Calculated properties

- NbNiAs, (100) film, about 9 Å thick, with P for the outermost As: GGA-PBEsol nearest-neighbor distance averaged over all atoms 2.381 Å, separation of the outermost nuclei along the surface normal 8.539 Å, distance from a substituted site to the nearest host atom in the film 2.160 Å
- Ge2SeTe (Pmc21), sheet, 1 layer: r2SCAN+rVV10 nearest-neighbor distance averaged over all atoms 2.591 Å, separation of the outermost nuclei along the surface normal 2.707 Å, a 4.022 Å
- Y2Ga3Al3 intermetallic (R-3m), (10-11)-oriented surface, 10.4 Å film: r²SCAN nearest-neighbor distance averaged over all atoms 2.801 Å, separation of the film's two opposite outermost atomic planes 9.104 Å, shortest interatomic distance d_min 2.704 Å
- BaVAsO6 (P312), (11-20) surface, 7.5 Å film: HSE nearest-neighbor distance averaged over all atoms 1.833 Å, separation of the film's two opposite outermost atomic planes 7.226 Å, shortest interatomic distance d_min 1.604 Å
- BiBO3 (P21/c), (001)-oriented surface, 7.9 Å film: HSE nearest-neighbor distance averaged over all atoms 1.515 Å, separation of the film's two opposite outermost atomic planes 6.836 Å, shortest interatomic distance d_min 1.361 Å
- Pt3Cu4 (I4/mmm), (100) surface, 6.8 Å film: r²SCAN nearest-neighbor distance averaged over all atoms 2.495 Å, separation of the film's two opposite outermost atomic planes 5.827 Å, shortest interatomic distance d_min 2.401 Å
- hafnium zirconium carbide HfZr2C3, (10-10) film, about 11 Å thick ({211} on the underlying cubic axes), with B for the outermost C: GGA-PBEsol nearest-neighbor distance averaged over all atoms 2.244 Å, separation of the outermost nuclei along the surface normal 11.50 Å, distance from a substituted site to the nearest host atom in the film 2.316 Å
- TiNi2Sn (Fm-3m), (110) surface, 4.3 Å film: r²SCAN nearest-neighbor distance averaged over all atoms 2.459 Å, separation of the film's two opposite outermost atomic planes 2.684 Å, shortest interatomic distance d_min 2.406 Å
- Pd2AuCu2 (C2/m), (001) surface, 12.9 Å film: r²SCAN nearest-neighbor distance averaged over all atoms 2.580 Å, separation of the film's two opposite outermost atomic planes 11.78 Å, shortest interatomic distance d_min 2.542 Å
- Sr5AgZn4 intermetallic (P4/mmm), (101)-oriented surface, 7.5 Å film: GGA-PBEsol nearest-neighbor distance averaged over all atoms 3.004 Å, separation of the film's two opposite outermost atomic planes 6.517 Å, shortest interatomic distance d_min 2.578 Å
- rubidium strontium bismuth oxide RbSr2BiO5 (Immm), (100)-oriented surface, 6.3 Å film: HSE nearest-neighbor distance averaged over all atoms 2.259 Å, separation of the film's two opposite outermost atomic planes 4.182 Å, shortest interatomic distance d_min 2.060 Å
- Sc2InN, (10-10) film, about 14 Å thick (on the ordered crystal's own axes), with Tl for the outermost In: GGA-PBEsol nearest-neighbor distance averaged over all atoms 2.405 Å, separation of the outermost nuclei along the surface normal 13.28 Å, distance from a substituted site to the nearest host atom in the film 3.238 Å
- Co5Pt4Ni4 intermetallic (I4/m), (100)-oriented surface, 9.2 Å film: r²SCAN nearest-neighbor distance averaged over all atoms 2.449 Å, separation of the film's two opposite outermost atomic planes 8.834 Å, shortest interatomic distance d_min 2.370 Å
- Ir5Rh4 intermetallic (Immm), (001)-oriented surface, 11.4 Å film: r²SCAN nearest-neighbor distance averaged over all atoms 2.652 Å, separation of the film's two opposite outermost atomic planes 9.406 Å, shortest interatomic distance d_min 2.626 Å
- calcium lanthanum nitride CaLa4N4 (I4/m), (100)-oriented surface, 8.2 Å film: r²SCAN nearest-neighbor distance averaged over all atoms 2.327 Å, separation of the film's two opposite outermost atomic planes 7.301 Å, shortest interatomic distance d_min 2.202 Å
- MoIr2 (Pnma), (100) surface, 4.8 Å film: r²SCAN nearest-neighbor distance averaged over all atoms 2.620 Å, separation of the film's two opposite outermost atomic planes 2.916 Å, shortest interatomic distance d_min 2.593 Å
- HfPdAgAl intermetallic (F-43m), (110)-oriented surface, 13.6 Å film: r²SCAN nearest-neighbor distance averaged over all atoms 2.657 Å, separation of the film's two opposite outermost atomic planes 12.80 Å, shortest interatomic distance d_min 2.513 Å
- Ta2W3 intermetallic (P4/mmm), (101)-oriented surface, 12.5 Å film: r²SCAN nearest-neighbor distance averaged over all atoms 2.699 Å, separation of the film's two opposite outermost atomic planes 11.73 Å, shortest interatomic distance d_min 2.549 Å
- IrPTe (Pmn21), (100)-oriented surface, 9.6 Å film: r²SCAN nearest-neighbor distance averaged over all atoms 2.372 Å, separation of the film's two opposite outermost atomic planes 8.273 Å, shortest interatomic distance d_min 2.245 Å
- zirconium carbide Zr6C5 (C2/m), (110)-oriented surface, 9.5 Å film: r²SCAN nearest-neighbor distance averaged over all atoms 2.199 Å, separation of the film's two opposite outermost atomic planes 8.484 Å, shortest interatomic distance d_min 2.116 Å
- iridium silicide IrSi (P21/c), (100)-oriented surface, 12.6 Å film: r²SCAN nearest-neighbor distance averaged over all atoms 2.403 Å, separation of the film's two opposite outermost atomic planes 10.77 Å, shortest interatomic distance d_min 2.397 Å
- tantalum cobalt boride Ta2Co6B (Fm-3m), (111)-oriented surface, 4.2 Å film: GGA-PBEsol nearest-neighbor distance averaged over all atoms 2.031 Å, separation of the film's two opposite outermost atomic planes 2.125 Å, shortest interatomic distance d_min 1.916 Å
- Ga5AlP4As2 (Cm), (010)-oriented surface, 17.5 Å film: HSE nearest-neighbor distance averaged over all atoms 2.369 Å, separation of the film's two opposite outermost atomic planes 16.28 Å, shortest interatomic distance d_min 2.323 Å
- La2WN4 (Fddd), (010) surface, 10.6 Å film: HSE nearest-neighbor distance averaged over all atoms 2.010 Å, separation of the film's two opposite outermost atomic planes 9.842 Å, shortest interatomic distance d_min 1.844 Å
- In2TeS (Pmn21), (110)-oriented surface, 9.4 Å film: GGA-PBEsol nearest-neighbor distance averaged over all atoms 2.607 Å, separation of the film's two opposite outermost atomic planes 6.305 Å, shortest interatomic distance d_min 2.529 Å
- ScO2 (C2/m), (010) surface, 8.4 Å film: HSE nearest-neighbor distance averaged over all atoms 1.838 Å, separation of the film's two opposite outermost atomic planes 6.843 Å, shortest interatomic distance d_min 1.416 Å
- titanium aluminum nitride TiAlN (I-4m2), (100)-oriented surface, 4.2 Å film: r²SCAN nearest-neighbor distance averaged over all atoms 1.984 Å, separation of the film's two opposite outermost atomic planes 2.476 Å, shortest interatomic distance d_min 1.968 Å
- niobium silicide NbSi (P213), (001)-oriented surface, 7.5 Å film: r²SCAN nearest-neighbor distance averaged over all atoms 2.608 Å, separation of the film's two opposite outermost atomic planes 5.681 Å, shortest interatomic distance d_min 2.584 Å
- Rb2TiCl4Br2 (I4/mmm), (100)-oriented surface, 10.7 Å film: HSE nearest-neighbor distance averaged over all atoms 2.629 Å, separation of the film's two opposite outermost atomic planes 10.57 Å, shortest interatomic distance d_min 2.291 Å
- zirconium tin selenide ZrSn3Se8 (P2/m), sheet, 1 layer: HSE06+D3 nearest-neighbor distance averaged over all atoms 2.688 Å, separation of the outermost nuclei along the surface normal 3.212 Å, a 3.797 Å, b-axis lattice constant 13.24 Å
- platinum selenide PtSe4 (P21/c), sheet, 1 layer: r2SCAN+D3(BJ) nearest-neighbor distance averaged over all atoms 2.374 Å, separation of the outermost nuclei along the surface normal 3.814 Å, a 4.971 Å, b-axis lattice constant 6.933 Å
- Ta6Ru5Rh intermetallic (C2/m), (100)-oriented surface, 12.5 Å film: r²SCAN nearest-neighbor distance averaged over all atoms 2.630 Å, separation of the film's two opposite outermost atomic planes 10.62 Å, shortest interatomic distance d_min 2.568 Å